Calculated properties

formula  space group  case  theory  remark  result
nickel disilicide  Fm-3m  iron dopant on a nickel site (Fe_Ni), 1/16 substitution  GGA-PBEsol  doubtful  average DOS within approximately ±0.4 eV of the Fermi level 0.290 states/eV per atom
ordered Hf0.5Zr0.5As2  Pmn2_1  -  GGA-PBEsol  -  unit-cell edge length a 3.661 Å; cell length b 6.757 Å; c-axis lattice parameter 8.965 Å
AuCuAl4  Cmme  (110) surface, 6.6 Å film  DFT-LDA  -  work function 4.66 eV
RbInBr4  P21/c  (010) surface, 10.8 Å film  r²SCAN  doubtful: it includes the strain energy of another functional's geometry  surface energy σ 0.03 J m⁻²